DFT results

Within r2SCAN meta-GGA, Nb2CH2 (P-3m1) is found to have a formation energy per atom of -0.5 eV/atom.